Relaxed structures from a DFT study of these cases:
- HfCl4 adsorbed on a full inhibitor layer of butyltrihydroxysilane (bound by Si(nBu)(OH)3 + OH* → SiC4H11O3* + H2O; 4.2 per nm²) on amorphous HfO2 with 6.7 OH per nm²
- the reaction [C4H10O3Si]H* + HfCl4 → [C4H10O3Si]HfCl3* + HCl at a full inhibitor layer of butyltrihydroxysilane (bound by Si(nBu)(OH)3 + OH* → SiC4H11O3* + H2O; 4.2 per nm²) on amorphous HfO2 with 6.7 OH per nm²
- the reaction HfCl4 → HfCl3* + Cl* at a full inhibitor layer of butyltrihydroxysilane (bound by Si(nBu)(OH)3 + OH* → SiC4H11O3* + H2O; 4.2 per nm²) on amorphous HfO2 with 6.7 OH per nm²
- the reaction O-H* + HfCl4 → O-HfCl3* + HCl at a full inhibitor layer of butyltrihydroxysilane (bound by Si(nBu)(OH)3 + OH* → SiC4H11O3* + H2O; 4.2 per nm²) on amorphous HfO2 with 6.7 OH per nm²
- HfCl4 adsorbed on a full inhibitor layer of butyltrihydroxysilane (bound by Si(nBu)(OH)3 + OH* → SiC4H11O3* + H2O; 4.2 per nm²), less one molecule per cell, on amorphous HfO2 with 6.7 OH per nm²
- the reaction HfCl4 → HfCl3* + Cl* at a full inhibitor layer of butyltrihydroxysilane (bound by Si(nBu)(OH)3 + OH* → SiC4H11O3* + H2O; 4.2 per nm²), less one molecule per cell, on amorphous HfO2 with 6.7 OH per nm²
- the reaction O-H* + HfCl4 → O-HfCl3* + HCl at a full inhibitor layer of butyltrihydroxysilane (bound by Si(nBu)(OH)3 + OH* → SiC4H11O3* + H2O; 4.2 per nm²), less one molecule per cell, on amorphous HfO2 with 6.7 OH per nm²
- the reaction [C4H10O3Si]H* + HfCl4 → [C4H10O3Si]HfCl3* + HCl at a full inhibitor layer of butyltrihydroxysilane (bound by Si(nBu)(OH)3 + OH* → SiC4H11O3* + H2O; 4.2 per nm²), less one molecule per cell, on amorphous HfO2 with 6.7 OH per nm²

They can include metastable forms and reference structures, such as a clean host or a free molecule. Learned potentials proposed many of the starting structures, and made any amorphous part.

A slab (C20H64Hf28O73Si5), relaxed in r2SCAN+rVV10 with the first 49 atoms held:
190
Lattice="11.0452 0 0 -0.3012 10.8186 0 0 0 32.5" pbc="T T F"
H 3.936 6.808 6
O 4.147 7.473 6.655
H 0.503 1.544 7.021
H 2.618 3.776 7.005
O 1.034 0.885 7.479
O 1.971 3.436 7.627
H 6.892 8.544 7.691
O 1.544 9.102 7.869
O 9.528 8.735 8.066
Hf 3.057 7.979 8.209
H 4.377 10.627 8.22
O 2.018 6.307 8.3
O 4.565 9.685 8.312
O 6.901 8.257 8.61
Hf -0.088 9.996 8.559
O 10.165 4.413 8.75
Hf 2.333 1.742 8.914
O 4.261 1.958 8.916
Hf 1.026 4.792 8.981
H 6.879 6.044 8.958
O 9.872 0.572 9.287
O 6.962 5.309 9.578
O 7.571 2.533 9.751
Hf 8.725 8.243 9.782
O 1.72 0.124 9.932
Hf 5.617 9.168 10.042
O 1.548 3.061 10.13
Hf 8.717 4.309 10.109
O 3.958 7.954 10.117
Hf 5.618 2.347 10.356
O 9.403 6.454 10.389
O 10.53 9.066 10.431
O 5.564 0.263 10.567
Hf 8.797 1.012 10.78
O 7.66 9.826 10.836
O 0.983 5.385 10.872
O 5.046 4.194 10.951
O 6.887 7.56 10.973
O 9.74 2.813 11.216
Hf 6.206 5.764 11.69
O 1.466 8.172 11.661
Hf 0.733 10.249 11.7
Hf -0.152 6.857 11.828
Hf 0.517 3.438 11.92
O 7.726 4.499 11.956
O 4.279 2.079 12.061
O 6.846 1.814 12.203
Hf 3.387 7.977 12.179
O 5.192 9.052 12.168
O 0.97 1.464 12.24
O 9.986 0.118 12.252
O 4.16 6.141 12.36
O 2.866 10.258 12.504
O 10.313 5.092 12.65
Hf 5.238 0.349 12.658
O 9.33 8.075 12.669
Hf 7.284 8.731 12.735
Hf 4.038 3.946 12.84
O 2.082 4.012 13.181
O 6.679 6.91 13.465
O 6.702 10.503 13.548
Hf 7.462 3.184 13.6
O 5.798 4.331 13.624
O 0.497 9.775 13.753
Hf 10.801 1.078 13.927
O 0.373 6.988 14.015
O -0.018 3.145 14.11
O 8.897 1.822 14.169
O 2.889 8.201 14.191
Hf 9.976 8.554 14.51
Hf 2.398 10.264 14.508
O 4.547 0.204 14.668
O 1.685 1.184 14.703
Hf 10.252 5.127 14.651
O 7.928 8.716 14.748
O 3.895 2.817 14.783
O 8.21 4.789 14.754
Hf 8.006 0.255 15.21
O 6.625 1.944 15.226
Hf 1.919 3.274 15.187
H 5.636 4.986 15.207
O 3.363 5.228 15.18
Hf 2.123 6.66 15.345
Hf 7.43 6.67 15.337
O 9.676 10.479 15.263
O 9.469 6.869 15.603
O 0.875 5.021 15.66
O 5.841 5.506 16.028
H 4.681 7.707 16.034
Hf 4.852 1.721 16.097
H 8.662 4.079 16.518
O 3.936 7.441 16.585
O 2.481 9.559 16.638
O 0.382 2.259 16.66
O 9.612 4.052 16.726
H 3.094 8.737 16.757
O 6.903 10.257 16.805
O 2.764 1.35 16.923
H 1.118 1.681 17
O 8.914 1.519 17.09
O 7.024 7.61 17.131
O 2.6 3.853 17.175
Hf 4.071 5.33 17.292
O 2.04 6.5 17.392
Si 10.048 2.636 17.472
O 5.147 3.262 17.573
Si 3.147 0.012 17.735
O 4.753 0.166 17.74
H 8.141 1.477 17.745
H 1.369 5.876 17.694
H 2.748 3.102 17.76
Si 7.22 9.07 17.844
H 9.548 8.459 17.994
H 6.281 6.808 18.124
H 9.342 10.154 18.398
H 6.365 0.719 18.471
O 6.915 1.506 18.628
O 5.746 6.111 18.648
C 8.931 9.153 18.58
H 5.331 9.802 18.569
Si 6.025 2.872 18.913
H 0.836 4.338 18.978
H 6.966 4.85 18.986
O 6.042 9.253 18.996
H 0.801 10.48 18.957
O 7.249 3.931 19.134
C 10.348 2.824 19.277
O 3.6 5.258 19.298
C 1.82 10.752 19.273
H 10.298 4.975 19.419
H 2.057 0.988 19.581
H 10.985 1.993 19.608
C -0.034 4.167 19.624
H 9.401 2.723 19.817
H 4.936 8.363 19.921
H 4.213 1.73 19.986
Si 4.712 6.185 20
C 9.049 8.819 20.076
H 2.164 8.848 20.236
O 4.278 7.72 20.259
H 8.455 7.927 20.317
H 10.087 8.553 20.313
C 4.941 2.462 20.36
C 2.23 9.911 20.477
H 9.551 0.026 20.749
H 4.349 3.321 20.68
H 3.287 10.085 20.715
H 7.597 10.272 20.71
H 1.722 5.957 20.773
C 8.617 9.975 20.971
C 0.429 4.25 21.074
H 6.177 0.905 21.201
H 1.234 3.521 21.229
H 6.181 4.709 21.285
C 0.916 5.645 21.441
H 0.105 6.374 21.353
C 5.71 1.84 21.531
C 5.501 5.524 21.542
H 0.331 10.073 21.459
H 10.651 3.948 21.731
H 6.843 7.225 21.669
C 1.387 10.218 21.707
H 6.537 2.494 21.836
H 1.793 0.462 21.962
H 8.145 4.552 22.142
H 4.72 5.073 22.168
H 8.996 6.088 22.272
C 6.243 6.602 22.344
H 3.969 0.96 22.423
H 1.283 5.686 22.469
C 8.698 9.645 22.455
C 4.831 1.555 22.743
H 1.635 8.294 22.665
H 8.006 8.842 22.717
H 9.702 9.314 22.736
C 8.403 5.36 22.832
H 5.51 7.279 22.791
C 1.767 9.353 22.9
H 4.426 2.5 23.122
H 8.449 10.511 23.071
H 2.816 9.499 23.169
C 7.164 6.024 23.418
H 5.645 10.675 23.493
H 9.043 4.939 23.61
C 5.58 0.823 23.848
H 1.159 9.584 23.777
H 6.601 5.305 24.024
H 7.474 6.824 24.098
H 6.446 1.4 24.185
H 4.943 0.642 24.716

A slab (C20H64Hf28O73Si5), relaxed in r2SCAN+rVV10 with the first 49 atoms held:
190
Lattice="11.0452 0 0 -0.3012 10.8186 0 0 0 32.5" pbc="T T F"
H 3.936 6.808 6
O 4.147 7.473 6.655
H 0.503 1.544 7.021
H 2.618 3.776 7.005
O 1.034 0.885 7.479
O 1.971 3.436 7.627
H 6.892 8.544 7.691
O 1.544 9.102 7.869
O 9.528 8.735 8.066
Hf 3.057 7.979 8.209
H 4.377 10.627 8.22
O 2.018 6.307 8.3
O 4.565 9.685 8.312
O 6.901 8.257 8.61
Hf -0.088 9.996 8.559
O 10.165 4.413 8.75
Hf 2.333 1.742 8.914
O 4.261 1.958 8.916
Hf 1.026 4.792 8.981
H 6.879 6.044 8.958
O 9.872 0.572 9.287
O 6.962 5.309 9.578
O 7.571 2.533 9.751
Hf 8.725 8.243 9.782
O 1.72 0.124 9.932
Hf 5.617 9.168 10.042
O 1.548 3.061 10.13
Hf 8.717 4.309 10.109
O 3.958 7.954 10.117
Hf 5.618 2.347 10.356
O 9.403 6.454 10.389
O 10.53 9.066 10.431
O 5.564 0.263 10.567
Hf 8.797 1.012 10.78
O 7.66 9.826 10.836
O 0.983 5.385 10.872
O 5.046 4.194 10.951
O 6.887 7.56 10.973
O 9.74 2.813 11.216
Hf 6.206 5.764 11.69
O 1.466 8.172 11.661
Hf 0.733 10.249 11.7
Hf -0.152 6.857 11.828
Hf 0.517 3.438 11.92
O 7.726 4.499 11.956
O 4.279 2.079 12.061
O 6.846 1.814 12.203
Hf 3.387 7.977 12.179
O 5.192 9.052 12.168
O 10.035 0.151 12.219
O 1.054 1.478 12.331
O 4.166 6.143 12.359
O 2.887 10.222 12.519
O 10.281 5.044 12.632
Hf 5.223 0.325 12.665
O 9.361 8.101 12.734
Hf 4.003 3.953 12.773
Hf 7.34 8.753 12.764
O 2.04 4.122 13.156
O 6.699 6.946 13.455
Hf 7.44 3.176 13.586
O 5.766 4.342 13.597
O 6.686 10.502 13.618
O 0.512 9.834 13.75
Hf 10.813 1.056 13.93
O 0.353 6.884 13.917
O 8.875 1.748 14.129
O -0.032 3.126 14.13
O 2.893 8.145 14.234
O 3.823 2.883 14.603
Hf 10.188 5.094 14.648
Hf 2.389 10.237 14.581
O 4.499 0.302 14.668
O 8.154 4.753 14.738
Hf 10.066 8.542 14.664
O 7.954 8.775 14.849
O 1.675 1.196 14.986
Hf 1.851 3.36 15.11
H 5.595 5.077 15.051
Hf 8.046 0.281 15.289
O 6.63 1.954 15.251
O 3.202 5.2 15.336
Hf 7.4 6.707 15.335
Hf 1.902 6.766 15.347
O 9.706 10.506 15.288
O 9.4 6.785 15.534
O 0.796 5.042 15.791
O 5.746 5.566 15.919
Hf 4.8 1.899 15.991
O 0.505 8.157 16.18
H 8.576 4.037 16.445
H 0.727 1.478 16.578
H 1.015 8.88 16.609
O 2.344 9.824 16.587
O 9.513 4.019 16.705
O 0.417 2.377 16.792
O 2.989 3.179 16.929
O 8.903 1.439 16.975
Hf 4.116 5.068 17.127
O 3.017 6.93 17.13
O 7.015 7.55 17.125
O 6.733 10.223 17.063
Si 9.933 2.578 17.426
O 5.423 3.385 17.516
O 4.35 0.72 17.555
H 3.28 7.756 17.567
H 6.778 0.144 17.697
H 9.631 9.06 17.669
H 2.648 2.946 17.8
H 7.829 1.573 17.995
Si 7.238 8.879 17.977
Si 2.936 10.458 17.953
H 0.963 0.33 18.381
O 7.001 1.506 18.579
C 8.983 9.08 18.552
O 3.706 9.212 18.747
O 5.093 6.286 18.843
Si 6.154 2.867 18.897
H 5.604 7.123 18.859
C 1.848 0.285 19.027
H 0.845 4.058 19.017
O 3.261 4.723 19.025
H 9.122 10.069 19.007
H 6.939 4.952 19.06
H 5.315 9.139 19.126
H 8.979 7.005 19.213
H 2.054 1.321 19.324
C 10.148 2.773 19.251
O 7.21 4.064 19.319
H 10.381 4.91 19.265
O 6.238 8.828 19.276
H 3.24 8.67 19.415
H 1.991 6.935 19.5
H 10.486 7.831 19.499
C 9.398 7.968 19.533
H 10.666 1.876 19.61
C -0.09 4.035 19.589
H 9.181 2.804 19.757
Si 3.859 5.885 19.942
H 1.048 9.233 20.018
H 4.608 1.441 20.097
O 2.73 7.102 20.1
C 1.183 10.29 20.278
C 5.125 2.37 20.36
H 4.346 3.096 20.602
H 0.203 10.619 20.646
H 2.097 3.05 21.015
C 8.978 8.257 20.971
H 7.899 8.431 21.002
C 0.252 4.18 21.072
H 3.177 10.082 21.091
H 0.731 5.153 21.226
H 6.811 1.401 21.314
H 9.447 9.194 21.293
H 5.643 7.583 21.434
C 2.183 10.403 21.421
H 0.701 2.103 21.544
H 5.477 5.027 21.541
C 6.035 2.131 21.575
C 1.172 3.087 21.598
C 4.603 5.682 21.615
H 8.887 6.195 21.632
H 2.59 0.639 21.693
H 10.371 4.199 21.657
H 6.569 3.056 21.823
H 10.438 6.976 21.935
C 9.357 7.137 21.928
C 5.021 7.056 22.169
H 3.897 5.193 22.296
H 4.131 7.679 22.313
H 1.681 8.529 22.384
H 4.826 0.674 22.589
H 1.441 3.26 22.643
C 1.76 9.59 22.636
C 5.293 1.639 22.812
H 4.472 2.33 23.04
H 9.048 7.361 22.951
H 0.785 9.918 23.005
H 6.823 8.867 23.241
H 6.682 6.352 23.333
C 5.793 6.976 23.48
H 2.476 9.69 23.454
H 7.026 0.806 23.811
C 6.209 1.501 24.02
C 6.202 8.355 23.981
H 5.179 6.467 24.232
H 5.325 8.982 24.161
H 6.654 2.463 24.285
H 5.672 1.128 24.895
H 6.768 8.298 24.912

A slab (C20H64Hf28O73Si5), relaxed in r2SCAN+rVV10 with the first 49 atoms held:
190
Lattice="11.0452 0 0 -0.3012 10.8186 0 0 0 32.5" pbc="T T F"
H 3.936 6.808 6
O 4.147 7.473 6.655
H 0.503 1.544 7.021
H 2.618 3.776 7.005
O 1.034 0.885 7.479
O 1.971 3.436 7.627
H 6.892 8.544 7.691
O 1.544 9.102 7.869
O 9.528 8.735 8.066
Hf 3.057 7.979 8.209
H 4.377 10.627 8.22
O 2.018 6.307 8.3
O 4.565 9.685 8.312
O 6.901 8.257 8.61
Hf -0.088 9.996 8.559
O 10.165 4.413 8.75
Hf 2.333 1.742 8.914
O 4.261 1.958 8.916
Hf 1.026 4.792 8.981
H 6.879 6.044 8.958
O 9.872 0.572 9.287
O 6.962 5.309 9.578
O 7.571 2.533 9.751
Hf 8.725 8.243 9.782
O 1.72 0.124 9.932
Hf 5.617 9.168 10.042
O 1.548 3.061 10.13
Hf 8.717 4.309 10.109
O 3.958 7.954 10.117
Hf 5.618 2.347 10.356
O 9.403 6.454 10.389
O 10.53 9.066 10.431
O 5.564 0.263 10.567
Hf 8.797 1.012 10.78
O 7.66 9.826 10.836
O 0.983 5.385 10.872
O 5.046 4.194 10.951
O 6.887 7.56 10.973
O 9.74 2.813 11.216
Hf 6.206 5.764 11.69
O 1.466 8.172 11.661
Hf 0.733 10.249 11.7
Hf -0.152 6.857 11.828
Hf 0.517 3.438 11.92
O 7.726 4.499 11.956
O 4.279 2.079 12.061
O 6.846 1.814 12.203
Hf 3.387 7.977 12.179
O 5.192 9.052 12.168
O 10.02 0.153 12.228
O 1.037 1.48 12.324
O 4.17 6.146 12.36
O 2.878 10.23 12.516
O 10.281 5.046 12.63
Hf 5.205 0.321 12.656
O 9.374 8.098 12.728
Hf 7.35 8.734 12.748
Hf 4.012 3.953 12.782
O 2.048 4.117 13.154
O 6.711 6.927 13.455
Hf 7.458 3.177 13.581
O 5.776 4.34 13.6
O 6.688 10.487 13.576
O 0.505 9.844 13.751
Hf 10.802 1.069 13.937
O 0.36 6.885 13.926
O -0.02 3.145 14.148
O 8.89 1.786 14.164
O 2.898 8.165 14.242
O 3.833 2.874 14.613
Hf 10.208 5.115 14.646
Hf 2.371 10.244 14.594
O 4.499 0.282 14.666
O 8.169 4.761 14.749
Hf 10.077 8.547 14.669
O 7.96 8.75 14.816
O 1.663 1.222 14.969
Hf 1.87 3.375 15.117
H 5.61 5.075 15.055
Hf 7.996 0.221 15.236
O 6.643 1.946 15.233
O 3.221 5.197 15.329
Hf 7.403 6.711 15.34
O 9.685 10.51 15.297
Hf 1.937 6.763 15.366
O 9.402 6.797 15.556
O 0.807 5.053 15.802
O 5.768 5.559 15.924
Hf 4.827 1.873 15.974
O 0.537 8.177 16.165
H 8.617 4.025 16.405
H 0.734 1.47 16.591
H 0.991 8.908 16.638
O 2.248 9.976 16.62
O 9.541 4.059 16.717
O 0.464 2.375 16.84
O 6.845 10.269 16.898
O 2.989 3.211 16.968
O 9.001 1.5 17.121
O 3.066 6.922 17.123
Hf 4.143 5.068 17.162
O 6.981 7.591 17.173
Si 10.039 2.701 17.514
O 5.452 3.327 17.504
O 4.445 0.707 17.575
H 3.238 7.714 17.673
H 8.23 1.467 17.783
H 2.62 2.939 17.816
H 9.652 8.529 17.842
Si 7.279 9.036 17.849
Si 2.992 10.47 17.964
H 6.039 6.869 18.21
H 6.567 0.711 18.263
H 9.38 10.202 18.276
C 9.034 9.181 18.472
O 5.429 6.18 18.617
O 3.684 9.113 18.606
O 7.039 1.472 18.652
H 0.081 4.926 18.691
H 4.651 9.152 18.828
Si 6.114 2.827 18.909
H 1.068 0.116 18.95
O 3.49 4.877 19.127
H 6.973 4.852 19.078
O 6.22 9.072 19.15
C 2.103 0.341 19.239
H 2.178 1.437 19.207
C 10.251 3.02 19.308
O 7.227 3.956 19.335
C 0.141 4.23 19.535
H 1.186 3.902 19.57
H 9.265 3.227 19.731
H 10.631 2.121 19.807
H 3.364 7.984 19.84
Si 4.373 5.955 19.947
C 9.295 8.838 19.948
H 4.505 1.423 20.045
H 6.555 9.403 19.987
H 9.045 7.79 20.144
H 10.372 8.919 20.134
C 5.078 2.3 20.355
H 8.225 10.66 20.437
O 3.607 7.28 20.467
H 4.349 3.049 20.664
H 9.831 5.37 20.745
C 2.04 10.698 20.692
C 10.863 5.004 20.812
H 0.465 5.886 20.86
C 8.562 9.75 20.95
H 1.511 9.753 20.863
H 3.097 10.462 20.862
H 7.088 6.602 20.973
H 6.617 1.045 21.214
H 5.779 4.454 21.326
H 7.671 9.242 21.345
C 5.324 5.432 21.448
H 0.908 1.293 21.461
C 6.018 1.913 21.512
H 2.566 1.786 21.638
C 1.904 0.918 21.721
H 6.745 2.712 21.7
C 6.429 6.423 21.834
H 10.284 10.724 21.783
H 10.366 3.312 22.089
C -0.017 4.183 22.084
H 5.989 7.394 22.09
C 9.423 10.157 22.133
H 1.01 3.82 22.18
H 4.607 5.345 22.274
H 4.61 0.758 22.633
H 9.079 7.028 22.558
H 7.709 4.946 22.716
H 9.796 9.283 22.67
C 5.296 1.59 22.811
H 8.875 10.783 22.841
H 10.798 4.776 22.971
C 7.276 5.914 22.996
H 4.673 2.443 23.103
C 1.9 0.399 23.152
H 0.89 10.397 23.271
H 2.881 0.02 23.442
C 8.385 6.877 23.389
H 6.854 0.356 23.676
H 7.977 7.854 23.663
H 1.625 1.185 23.858
C 6.256 1.234 23.937
H 6.622 5.721 23.855
H 6.948 2.056 24.136
H 8.962 6.508 24.239
H 5.726 1.01 24.864

A slab (C20Cl3H63Hf29O73Si5), relaxed in r2SCAN+rVV10 with the first 49 atoms held:
193
Lattice="11.0452 0 0 -0.3012 10.8186 0 0 0 35" pbc="T T F"
H 3.936 6.808 6
O 4.147 7.473 6.655
H 0.503 1.544 7.021
H 2.618 3.776 7.005
O 1.034 0.885 7.479
O 1.971 3.436 7.627
H 6.892 8.544 7.691
O 1.544 9.102 7.869
O 9.528 8.735 8.066
Hf 3.057 7.979 8.209
H 4.377 10.627 8.22
O 2.018 6.307 8.3
O 4.565 9.685 8.311
O 6.901 8.257 8.61
Hf -0.088 9.996 8.559
O 10.165 4.413 8.75
Hf 2.333 1.742 8.914
O 4.261 1.958 8.916
Hf 1.026 4.792 8.981
H 6.879 6.044 8.958
O 9.872 0.572 9.287
O 6.962 5.309 9.578
O 7.571 2.533 9.751
Hf 8.725 8.243 9.782
O 1.72 0.124 9.932
Hf 5.617 9.168 10.042
O 1.548 3.061 10.13
Hf 8.717 4.309 10.109
O 3.958 7.954 10.117
Hf 5.618 2.347 10.356
O 9.403 6.454 10.389
O 10.53 9.066 10.431
O 5.564 0.263 10.567
Hf 8.797 1.012 10.78
O 7.66 9.826 10.836
O 0.983 5.385 10.872
O 5.046 4.194 10.951
O 6.887 7.56 10.973
O 9.74 2.813 11.216
Hf 6.206 5.764 11.69
O 1.466 8.172 11.661
Hf 0.733 10.249 11.7
Hf -0.152 6.857 11.828
Hf 0.517 3.438 11.92
O 7.726 4.499 11.956
O 4.279 2.079 12.061
O 6.846 1.814 12.203
Hf 3.387 7.977 12.179
O 5.192 9.052 12.168
O 10.034 0.156 12.222
O 1.057 1.477 12.332
O 4.166 6.141 12.357
O 2.89 10.22 12.519
O 10.28 5.043 12.623
Hf 5.22 0.324 12.665
O 9.359 8.099 12.728
Hf 4.001 3.953 12.772
Hf 7.341 8.755 12.76
O 2.042 4.128 13.164
O 6.685 6.95 13.446
Hf 7.433 3.175 13.582
O 5.761 4.337 13.597
O 6.688 10.508 13.614
O 0.512 9.838 13.751
Hf 10.819 1.06 13.934
O 0.348 6.887 13.921
O 8.877 1.758 14.14
O -0.024 3.129 14.125
O 2.888 8.139 14.231
O 3.82 2.894 14.624
Hf 10.183 5.1 14.638
Hf 2.394 10.232 14.582
O 4.501 0.309 14.669
O 8.142 4.762 14.709
Hf 10.061 8.543 14.665
O 7.953 8.777 14.837
O 1.682 1.192 14.998
Hf 1.852 3.378 15.128
H 5.575 5.056 15.084
Hf 8.044 0.28 15.279
O 6.63 1.953 15.265
Hf 7.386 6.696 15.316
O 9.702 10.508 15.288
O 3.201 5.22 15.368
Hf 1.896 6.775 15.367
O 9.386 6.784 15.53
O 0.783 5.051 15.79
O 5.741 5.552 15.941
Hf 4.793 1.901 16.001
O 0.486 8.164 16.182
H 8.558 3.965 16.333
H 0.729 1.487 16.54
O 9.485 3.994 16.625
H 0.994 8.88 16.62
O 2.384 9.781 16.575
O 0.433 2.388 16.768
O 8.954 1.43 17.018
O 2.966 3.247 16.975
O 6.72 10.228 17.034
O 6.984 7.558 17.084
Hf 4.108 5.104 17.178
O 2.969 6.912 17.176
Si 9.96 2.608 17.418
O 5.414 3.374 17.513
O 4.279 0.745 17.578
H 6.794 0.164 17.678
H 3.121 7.69 17.732
H 2.645 2.964 17.838
Si 7.229 8.88 17.934
H 7.876 1.538 17.964
Si 2.873 10.465 17.955
H 9.537 8.194 18.099
H 9.424 9.945 18.083
H 0.533 10.523 18.397
O 7.006 1.462 18.505
H 10.691 5.029 18.466
C 8.981 9.041 18.517
H 1.501 1.283 18.667
H 7.102 4.874 18.831
O 5.158 6.365 18.793
H 5.672 7.202 18.817
O 3.615 9.247 18.84
C 1.665 0.225 18.895
Si 6.184 2.828 18.855
H 5.306 9.153 19.12
C 10.221 3.03 19.201
O 7.272 4.014 19.227
H 1.006 4.217 19.201
O 3.398 4.773 19.152
O 6.222 8.82 19.235
C -0.073 4.379 19.3
H 3.168 8.88 19.61
H 10.772 2.235 19.711
H 9.252 3.11 19.697
H 4.704 1.375 20.004
C 9.121 9.084 20.046
Si 4.204 5.81 20.061
H 9.548 0.401 20.198
C 5.201 2.292 20.33
H 10.166 8.909 20.324
H 7.626 10.601 20.298
C 1.511 0.037 20.412
H 0.132 6.127 20.52
H 8.553 8.265 20.503
H 4.403 2.985 20.594
C 10.705 5.141 20.597
C 8.648 10.408 20.629
H 0.145 10.797 20.646
H 9.626 5.323 20.685
O 3.248 6.995 20.745
H 1.614 9.884 20.731
H 1.91 2.11 20.787
H 5.987 4.512 21.051
H 6.762 6.894 21.233
H 3.203 1.044 21.276
C 2.119 1.142 21.262
H 6.547 0.987 21.403
C 5.321 5.281 21.433
C 6.107 1.979 21.541
H 6.96 2.67 21.584
H 1.245 4.262 21.79
C 0.162 4.426 21.842
H 10.739 3.445 21.953
C 6.204 6.382 22.027
C 8.711 10.457 22.148
H 4.736 4.809 22.226
H 8.772 0.633 22.526
H 5.613 7.175 22.511
Hf 2.847 7.555 22.539
H 9.705 10.19 22.517
H 7.772 5.029 22.565
H 7.999 9.753 22.587
C 1.589 1.153 22.689
H 0.507 1.302 22.702
H -0.051 4.996 22.75
Cl 0.601 8.059 22.725
H 4.54 1.344 22.879
C 5.395 2.023 22.891
H 8.7 7.342 22.864
Cl 4.05 9.504 22.88
H 4.979 3.021 23.052
C 7.18 5.813 23.053
H 1.799 0.211 23.199
H 2.043 1.957 23.273
C 8.103 6.866 23.645
H 6.609 5.316 23.846
H 6.691 0.644 23.95
C 6.315 1.665 24.049
H 7.181 2.333 24.081
Cl 3.266 5.978 24.188
H 7.535 7.65 24.151
H 8.793 6.432 24.371
H 5.8 1.741 25.008
